Computed values

| Formula | Space group | Functional | Remark | Result |
|---|---|---|---|---|
| Nd5Ge3C | P63/mcm | DFT (r2SCAN) | has imaginary modes | min. phonon freq. (imag. as negative) -43 cm-1; phonon cutoff frequency 505 cm-1 |
| Pd2OCl2 | I41/amd | DFT (r2SCAN) | has imaginary modes | min. phonon freq. (imag. as negative) -21 cm-1; phonon cutoff frequency 647 cm-1; zone-center wavenumber ν_LO of the highest longitudinal mode 647 cm-1 |